DFT results

We ran PBEsol + non-self-consistent spin-orbit coupling on rescaled r²SCAN geometries on an unsupported Ø 0.74 nm nanowire with [010] axial orientation, made of orthorhombic IrSi (Pnma, no. 62) (10 atoms per repeat, as Ir5Si5) (remark: functionals differ widely on its moments; its moments gain little, and may vanish with more k-points) and found that its N(EF) is 0.511 states/(eV atom).
When a surface O atom (bonded to 2 Ti; level with the surface's top heavy atom; one of 6 alike) of bare (101) surface of anatase TiO2 is calculated with r²SCAN on r²SCAN+rVV10 geometries, the Bader effective charge of oxygen in the ground state is -1.02 e and the Bader charge on core-ionised O, counting the hole's positive charge is -0.66 e.
When the aqueous cleavage of the Si-F bond of Si(OSiH3)3-F (a cluster model of fluorinated SiO2) by water (3 further explicit waters, in pure water, associative path) is calculated with ωB97M-V/SMD//B3LYP-D4 (remark: this method missed its lab check), the gas-phase electronic contribution to the activation free energy at 25 °C is 78.2 kJ/mol, the continuum solvation term of the activation Gibbs energy ΔG‡ at 25 °C is -72.4 kJ/mol, the ΔZPE‡ at 25 °C is 4.7 kJ/mol, the thermal enthalpy contribution to ΔG‡ at 25 °C is -6.4 kJ/mol and the contribution of the entropy of activation to ΔG‡ at 25 °C (−TΔS‡) is 62.1 kJ/mol.
When O_i near the a-Al2O3/a-InGaZnO4 interface (1.5 Å into the amorphous InGaZnO4 from interface 1, bonded to 1 O at charge +2, bonded to 1 Al + 1 Ga at charge -2) is calculated with HSE06 hybrid DFT (remark: one site in one model; this method missed its lab check), the isotropic hyperfine coupling constant A_iso of the 17O nucleus with the most spin density, charge state +2 is -47.5 MHz.
We ran HSE06 hybrid DFT on interstitial Li in Si2ON2 (Cmc21) (remark: a lower state may be missing; the carriers may be the host's own; a further charge may be stable; this method missed its lab check) and found that its only thermodynamically stable charge state is 1 e.
When gaseous RuMeCl2⁻ (triplet, anion of: dichloro(methyl)ruthenium) is calculated with PBE0-D3(BJ)//ωB97X-D3(BJ), the change in electronic energy from triplet to quintet is 0.43 eV.
We ran scalar-relativistic PBE0 on the W–Hg pair (neutral atoms, isolated) (lowest electronic state found, relative to the separate atoms) (remark: not checked against measurements; lacks spin-orbit coupling, which matters here) and found that its interatomic potential at 1.2 Å is 133.1 eV, its interatomic potential at 1.3 Å is 87.27 eV, its interatomic potential at 1.4 Å is 58.14 eV, its interatomic potential at 1.5 Å is 39.19 eV, its interatomic potential at 1.6 Å is 26.35 eV and its interatomic potential at 1.8 Å is 11.95 eV.
When the point defect V_Zr in monoclinic HfZrO4 (Pc, no. 7) (polar orthorhombic phase, Hf and Zr in alternate (001) planes, charge -1, spin 1/2, about C1 symmetry, nucleus: Hf with 7 O at 2.06 to 2.38 Å, 3.23 Å from the atom with the most spin) is calculated with PBEsol on HSE06 geometries (remark: the state is in doubt), the Voronoi spin population of the atom is -0.003 electrons.
We ran harmonic transition-state theory on RPBE//rev-vdW-DF2 on the reaction HCO* → CH* + O* on Al-terminated Al3Ta(110) and found that its log10 k_fwd (s⁻¹) at 200 °C is 12.2, its log10 k_fwd (s⁻¹) at 300 °C is 12.4, its log10 k_fwd (s⁻¹) at 400 °C is 12.5 and its log10 of the reverse rate constant in s⁻¹ at 300 °C, per site at unit coverages is -1.4.
We ran r²SCAN+rVV10 on B2H6 adsorbed on Cl-terminated Ge(100)-(2×1) with one Cl per dimer atom (coverage 0.78 per nm², intact) and found that its E_def,surf is 0.00 eV, its E_def(adsorbate) is 0.00 eV, its interaction energy (E_int) of the distorted fragments, adsorbate and surface is -0.19 eV and its non-local van der Waals contribution to the adsorption energy is -0.12 eV.
When the point defect Si_Al in monoclinic CuAl (C2/m, no. 12) (the 2d Al site, cell with β = 125°) is calculated with RPBE + defect scattering theory (remark: not checked against measurements), the Tr(Δρ0)/(3c) (c → 0) is 2.17 μΩ cm per at.%.
We ran rev-vdW-DF2 on the reaction CHCO* → CH* + CO* on Mo(111) and found that its C–C distance at the transition state (breaking bond) is 2.08 Å, its magnitude of the TS imaginary frequency with the slab atoms held fixed is 200 cm-1, its transition-state net Bader charge of the adsorbate is -1.86 e and its ZPE correction to the forward barrier is -0.06 eV.
We ran ωB97M-V//ωB97X-D3(BJ) on gaseous CrOCl(NH2) (name: amidochlorooxochromium) (remark: not checked against measurements; spin-contaminated) and found that its adiabatic ionisation energy is 9.28 eV.
When the third transition state in the aqueous cleavage of the Mo-O bond of MoO2(OH)-OMoO2OH (a cluster model of MoO3) by HF with H3O⁺ (3 further explicit waters, etchant at 1 mol/L, its parts already together, a path on which the metal first binds the new group; at this point: Mo-O breaks) is calculated with ωB97M-V/SMD//B3LYP-D4, the Mo–O(leaving group) Wiberg bond index is 0.03, the IAO net charge q(Mo) of the central atom is 1.96 e and the net atomic charge of the leaving O from IAO population analysis is -0.76 e.
We ran DD-r²SCAN on B on Al's site in wurtzite AlN (P63mc) (net spin 1 μB at charge +1 and 0 μB at charge 0) (remark: such values missed their lab check) and found that its ħΩ (charge +1, +1/0 configuration coordinate) is 51 meV, its energy released on relaxing charge state 0 from the equilibrium geometry of charge state +1 to its own is 1.45 eV, its Huang–Rhys factor in charge state 0, starting from the geometry of charge state +1 is 21, its ħΩ (charge 0, +1/0 configuration coordinate) is 67 meV and its luminescence band width at 0 K for capture of an electron by the defect with charge +1 is 0.48 eV.
When a C atom (bonded to H and 2 C, and to 2 Co of the surface) of intact adsorbed acetylacetone (enol) on bare Co(0001) surface (coverage 1.19 per nm²) is calculated with r²SCAN on r²SCAN+rVV10 geometries, the Bader effective charge of carbon in the ground state is -0.22 e, the Bader charge on core-ionised C, counting the hole's positive charge is -1.19 e and the adsorbate's uptake of Bader electrons in response to core ionisation (overstates the charge transfer) is 0.83.